First-principles data

| compound | space group | case | theory | remark | work function [eV] |
|---|---|---|---|---|---|
| matlockite-type CeOCl (100) | - | 4.0-Å-thick slab | PBEsol+SOC | - | 3.23 |
| AlZnCuNi (110) | P4mm, #99 | 4.1-Å-thick slab | DFT-r2SCAN | - | 4.61 |
| Hf2Ga2Al | Fdd2 | (100) surface, 4.7 Å film | DFT-r2SCAN | - | 4.14 |
| RuCrNb$_{2}$ (110) | P4/mmm, #123 | 8.7-Å-thick slab | DFT-PBEsol | - | 4.59 |
| Cu$_{4}$MgP$_{2}$ (001) | P4$_{2}$/mnm, #136 | 5.6-Å-thick slab | DFT-PBEsol | - | 4.99 |
| Ga$_{3}$ZnSc$_{3}$Ge$_{2}$ (10-10) | P-62m, #189 | 17.6-Å-thick slab | DFT-PBEsol | - | 3.50 |
| Ni$_{3}$Co$_{3}$W$_{2}$ (10-10) | R32, #155 | 5.8-Å-thick slab | DFT-r2SCAN | - | 4.55 |
| TaVCSe$_{2}$ | - | bromine dopant on a selenium site (next to 3 Ta) in a sheet, 12.5% Br doping | GAM | doubtful | 4.21 |
| CoCaSi (100) | P4/nmm, #129 | 5.8-Å-thick slab | r²SCAN+rVV10 | - | 2.88 |
| Ag2SnSe3 | - | (010) film, about 13 Å thick ({110} on the underlying cubic axes), with Te for the outermost Se | BEEF-vdW | - | 4.81 |
| Sr2Ag2Ga | C2/c | (010) surface, 12.1 Å film | DFT-r2SCAN | - | 2.88 |
| hexagonal In$_{2}$ZnS$_{4}$ | P6$_{3}$mc, #186 | free-standing 2D crystal, 1-layer-thick film | DFT (LDA) | doubtful | 6.70 |
| CoMg$_{4}$ (001) | C2/c, #15 | 3.9-Å-thick slab | DFT (LDA) | - | 3.10 |
| TiZrN (001) | C2/m, #12 | 14.8-Å-thick slab | vdW-DF-C09 | - | 3.19 |
| TaTiSb (001) | I4/mmm, #139 | 14.3-Å-thick slab | DFT-PBEsol | - | 3.59 |
| Mo$_{5}$Ta$_{3}$ (100) | I4/mmm, #139 | 4.5-Å-thick slab | DFT-PBEsol | - | 4.57 |
| Zn$_{3}$PtY$_{3}$Si$_{2}$ | - | (10-10)-cut slab, thickness ≈ 12 Å, indices referred to the ordered cell | AM05 | - | 2.56 |
| SnZrMg (100) | P4/nmm, #129 | 10.2-Å-thick slab | HSE12 | - | 3.81 |
| Sc$_{3}$SbSe$_{2}$ (010) | C2/c, #15 | 11.7-Å-thick slab | DFT-PBEsol | - | 3.82 |
| AlCu | - | (010) film, about 8 Å thick (on the ordered crystal's own axes), with Ti for the outermost Al | DFT-PBEsol | - | 4.53 |
| SrCo2Sb2 | I4/mmm | (100) surface, 8.6 Å film | DFT-PBEsol | - | 4.00 |
| Cu2STe | I-42d | (110) surface, 3.9 Å film | DFT (LDA) | - | 5.71 |
| PdTiZr$_{2}$Te$_{8}$ | - | free-standing 2D crystal | DFT-PBEsol | - | 4.67 |
| LaYAuZn | P4mm | (110) surface, 5.1 Å film | DFT-HSE06 | - | 3.04 |
| Cu$_{2}$La (100) | I4$_{1}$/amd, #141 | 11.9-Å-thick slab | DFT-PBEsol | - | 3.28 |
| YScGa | P4/nmm | (100) surface, 8.5 Å film | r²SCAN+D3(BJ)+SOC | - | 2.87 |
| CuAlGe | F-43m | (110) surface, 6.1 Å film | DFT-PBEsol | - | 4.68 |
| Zr3NO | R-3 | (0001) surface, 15.6 Å film | DFT-HSE06 | - | 4.11 |
| Cu$_{3}$Ag$_{5}$ (11-20) | R3m, #160 | 4.2-Å-thick slab | DFT-PBEsol | - | 4.37 |
| In$_{3}$Sr$_{2}$ (100) | Fdd2, #43 | 5.6-Å-thick slab | DFT-HSE06 | - | 3.01 |
| Sn$_{3}$La$_{6}$O$_{2}$ (101) | I4/mmm, #139 | 9.5-Å-thick slab | DFT-HSE06 | - | 2.02 |
| Sc$_{5}$SeS$_{5}$ (010) | P-1, #2 | 5.5-Å-thick slab | r²SCAN+SOC | - | 3.42 |